Calculated properties

| formula | space group | system | theory | remark | result | measured |
|---|---|---|---|---|---|---|
| Cd4S3Te | Pmm2 | - | WC | doubtful | hole effective mass (harmonic mean over directions) 0.524 m_e | - |
| (110)-oriented Ge2N2O surface | Cmc21 | 19.7 Å thick film | RPBE | - | VBM depth below vacuum 6.46 eV | - |
| CdHg5S6 | P31m | - | PET-OMat-S (machine-learned potential) | - | ΔH_f -0.21 eV per atom | - |
| (010)-oriented ordered GeS0.5Te0.5 surface | Cm | 4.0 Å thick film | HSE06@PBE | - | electron affinity (EA) 3.71 eV | - |
| RuRh | P4/mmm | - | PET-OMAD-S (machine-learned potential) | - | cell volume per atom 13.4 Å^3/atom | - |
| TiSi | Cmmm | (010) surface, 14.6 Å film | WC | doubtful: it includes the strain energy of another functional's geometry | surface energy 1.38 J/m² | - |
| MnBi | P63/mmc | - | MS2 | - | DOS near E_F (about ±0.2 eV) 0.428 states/eV per atom; average v_F 5.843 10⁵ m/s; spin polarisation in the vicinity of the Fermi level 6.33 %; largest local spin magnetic moment μ_spin 3.526 μ_B | ordered moment 4 μB (low-temperature phase, NiAs type, for Mn, 10 K, neutron diffraction) |
| (101)-oriented rutile MgF2 surface | - | 10.3 Å thick film | r2SCAN meta-GGA | - | VBM depth below vacuum 8.80 eV | - |
| Al | - | - | DFT-LDA | - | DOS near E_F (about ±0.2 eV) 0.410 states/eV per atom; average v_F 14.38 10⁵ m/s | - |
| ordered Ge0.5Si2.5N4 | Pm | neutral N vacancy (V_N) (site 1 of 8), 28-atom supercell, elemental reference states | MACE-MPA-0+D3(BJ) (machine-learned potential) | - | formation enthalpy 3.83 eV | - |
| α-GeTe | R3m | I at the Te position (I_Te), on 1 of 16 sublattice sites | DFT (PBEsol) | - | computed largest E_g near the Fermi energy 0.352 eV; computed electronic gap between occupied and empty levels 0.000 eV | undoped GeTe (R3m): optical gap 0.5 eV |
| ZrSnS4 | P2/m | two-dimensional (2D) nanosheet, 1 monolayer | optB86b-vdW | - | VBM depth below vacuum 6.65 eV | - |
| LuSiGeNbO8 | I-4m2 | - | r2SCAN meta-GGA | - | CBM effective mass 2.58 m_e | - |
| HfZrTiN3 | P3m1 | neutral Ti vacancy (V_Ti), supercell size: 24 atoms | r2SCAN meta-GGA | - | DOS near E_F (about ±0.4 eV) 0.285 states/eV per atom | - |
| HfNi4As2 | P42/mnm | neutral Ni antisite on the Hf site (Ni_Hf), 28-atom supercell, elemental reference states | DFT (PBEsol) | - | formation enthalpy 2.53 eV | - |
| Sr2CaPbO | P4/mmm | - | PBE+D3(BJ) | doubtful | polycrystalline shear modulus in the Voigt-Reuss-Hill approximation 38.98 GPa; modulus of elasticity (Hill average) 92.13 GPa; VRH Poisson's ratio 0.182; polycrystalline P-wave velocity 4.201 km s⁻¹; S-wave velocity of the polycrystalline material 2.620 km s⁻¹; elastic Debye temperature θ_D 291.4 K | - |